Computed values

When Hf3 N8 Si3 in #146 (+3.38% shear strain between [0001] and [1-100]) is calculated with PBEsol, the mean NN distance is 1.803 Å, the minimum first-shell distance around Hf is 1.962 Å and the maximum first-shell bond length around hafnium is 2.207 Å.
When Fe2 Ge1 O4 in #227 (on the lattice of Co2GeO4) is calculated with r²SCAN, the mean NN distance is 1.855 Å and the average nearest-neighbor distance at the 6-coordinate Fe site is 2.084 Å.
When S2 Sn1 Te2 Ti1 in #6 (on the lattice of SnGeS2Te2) is calculated with PBE+D3(BJ), the mean NN distance is 2.539 Å and the average nearest-neighbor distance at the 3-coordinate Ti site is 2.396 Å.
We ran PBEsol on LiAgF4 in P21/c (+4.5% uniaxial strain along [100], other dimensions held) and found that its mean NN distance is 1.915 Å, its minimum first-shell distance around Ag is 1.914 Å and its maximum first-shell bond length around silver is 1.930 Å.
We ran PBE on an atomically thin sheet of ordered Sn0.75Ge0.25S0.25Se0.5Te0.25 and found that its mean NN distance is 2.670 Å, its vertical height h between the lowest and highest atoms is 3.086 Å, its unit-cell parameter a is 4.224 Å, its cell length b is 8.770 Å and its average nearest-neighbor distance at the 5-coordinate Sn site is 3.027 Å.
When ordered MgGe0.5Si0.5N2 in #7 (+3.6% uniaxial strain along [100], other dimensions held) is calculated with PBEsol, the mean NN distance is 1.862 Å, the minimum first-shell distance around N is 1.760 Å and the maximum first-shell bond length around nitrogen is 2.162 Å.
When Ge1 O3 Zn2 in #8 (on the lattice of CdZn2O3) is calculated with PBEsol, the mean NN distance is 1.958 Å and the average nearest-neighbor distance at the 4-coordinate Ge site is 2.251 Å.
When Cs1 F6 Rb2 Sc1 in #87 (+2.4% biaxial strain in the (110) plane, other dimensions held) is calculated with r²SCAN, the mean NN distance is 2.301 Å, the minimum first-shell distance around Rb is 2.928 Å and the maximum first-shell bond length around rubidium is 2.928 Å.